When an O atom (bonded to 1 Ga and 2 Zn; 2.68 Å from the defect) at an O vacancy holding one H (charge -1; as H on metal; the missing O was bonded to 1 Ga and 2 Zn; nearest metals Zn at 1.3 Å, Zn at 1.6 Å, Ga at 1.7 Å, In at 3.1 Å and Zn at 3.5 Å) in low-density a-InGaZnO₄ (ρ = 5.24 g/cm³) is calculated with DFT (r2SCAN) (remark: not checked against measurements; a learned potential made the glass; metals trap two of the electrons, and in HSE06 such forms are almost never as stable as charge +1; without the cell's charged background, about 0.2 eV higher per unit of positive charge; with the core hole its sign may differ), the initial-state O 1s core-level shift (CLS) from the mean O binding energy in the defect-free film is -0.23 eV and the initial-state contribution to the O 1s binding energy shift, referenced to the same atom with no defect present is 0.13 eV.